Simulation summary

r²SCAN predicts that Cs2Ca2PAs (P4mm) has a heat of formation of -1.02 eV per atom.